Simulation summary

As3 Cl1 I2 Sr6 (space group C2/m)
functional: PBEsol+D3(BJ)
remark: doubtful: it includes the strain energy of another functional's geometry
ΔH<sub>mix</sub> relative to Sr<sub>2</sub>AsCl (R-3m) and Sr<sub>2</sub>AsI (R-3m): 15.55 meV per atom